formula & symmetry & system & functional & remark & result \\
\hline
NbRu₃Ti₂ & - & (110)-oriented film, approx. thickness: 9 Å, orientation: {110} (parent cubic basis), substitution: Ir for outermost Ru & vdW-DF3-opt1 & - & electronic DOS in a window of about ±0.2 eV centered on the Fermi energy 0.528 states/eV per atom \\
CuAlSSe & Cc & Zn substituting for Al, 1 in 10 & rMS-RPBEl & - & calculated width of the largest electronic gap close to EF 1.774 eV; calculated ε(lowest unoccupied) − ε(highest occupied) 0.000 eV \\
Co5PdNi6 & Cmmm & - & DFT-PBEsol & - & total magnetic moment per atom 1.1 μB/atom \\
Ba₂FeO₆Ti & Fm-3m, No. 225 & Zr dopant on a Ti site, 1 in every 4 substituted & DFT-PBEsol & - & electronic DOS in a window of about ±0.4 eV centered on the Fermi energy 0.346 states/eV per atom; spin polarisation near the Fermi level -74.79 %; net spin magnetisation per cell 8.257 μ_B; highest spin magnetic moment among all atomic sites 1.647 μ_B \\
ScTe & P4/nmm & - & SOGGA & - & electronic DOS in a window of about ±0.4 eV centered on the Fermi energy 0.697 states/eV per atom \\
Au8Ag3 & - & (100) film, about 13 Å thick ({510} on the underlying cubic axes), with Hg for the outermost Au & WC & - & calculated bandgap energy 0.0 eV \\
NbO₁₀VW₂ & P4mm, No. 99 & neutral vanadium-on-W antisite defect, 28-atom cell, μi = μi(pure element) & TM & doubtful: it includes the strain energy of another functional's geometry & E_f -1.8 eV \\
TaTi₃ & Imm2, No. 44 & (100) facet, 8.4 Å thick film & DFT-HSE06 & doubtful: it includes the strain energy of another functional's geometry & surface energy γ 2.2 J/m² \\
AcNaPo₂ & R-3m, No. 166 & - & DFT-r2SCAN & - & electron band mass 0.43 m_e \\
Mo2CoNiSi2 & R3m & (11-20) surface, 3.9 Å film & DFT-HSE06 & - & calculated bandgap energy 0.0 eV \\
C₂SiTa & P-4m2, No. 115 & - & DFT-r2SCAN & - & unit cell dimension a 3.231 Å; c-axis lattice parameter 9.363 Å \\
UPt2Sn & P63/mmc & - & DFT (LDA) & - & electronic DOS in a window of about ±0.2 eV centered on the Fermi energy 1.636 states/eV per atom; spin polarisation near the Fermi level 40.83 %; highest spin magnetic moment among all atomic sites 1.027 μ_B \\
Cu₃NiTe₄ & P-43m, No. 215 & I dopant on a Te site, 1 in every 16 substituted & DFT-PBEsol & - & energy of substitution -0.2 eV \\
AlCuIrMg & F-43m, No. 216 & Ni dopant on an Ir site, 1 in every 8 substituted & DFT (LDA) & doubtful: it includes the strain energy of another functional's geometry & energy of substitution 0.6 eV \\
Ba2LaO3 & Immm & (001) surface, 11.5 Å film & BEEF-vdW & doubtful: it includes the strain energy of another functional's geometry & surface energy γ 0.4 J/m² \\
IrMo & P4/mmm, No. 123 & - & MACE-MPA-0 (machine-learned potential) & - & formation energy from the elements -0.3 eV/atom \\
NbTa₂W₅ & I4/mmm, No. 139 & - & DFT-PBEsol & without LO-TO splitting & highest phonon wavenumber at q = 0 (without LO–TO splitting) 258 cm^-1 \\
Co2SnGe & P21/c & (001) surface, 5.4 Å film & DFT-PBEsol & - & WF 4.5 eV \\
BeSe₂Zn & Pmn2₁, No. 31 & (110) facet, 10.2 Å thick film & DFT-PBEsol & - & IP 5.5 eV \\
Y3Ru3Zn8 & C2/m & - & DFT-r2SCAN & - & electronic DOS in a window of about ±0.4 eV centered on the Fermi energy 0.566 states/eV per atom \\
CaPZn & C2/m, No. 12 & - & WC & - & orientationally averaged effective hole mass (harmonic average) 1.085 m_e \\
AgCuGe₂La & I-4m2, No. 119 & neutral Ag-on-Cu antisite defect, 25-atom cell, μi = μi(pure element) & PET-MAD-S 1.6 (machine-learned potential) & - & E_f 0.1 eV \\
ScAlGe & P4/nmm & neutral Al vacancy, 24-atom cell, from the pure elements & DFT-r2SCAN & - & E_f 0.4 eV \\
MoZnInF6 & P312 & (11-20) surface, 5.5 Å film & DFT-r2SCAN & - & surface energy γ 0.5 J/m² \\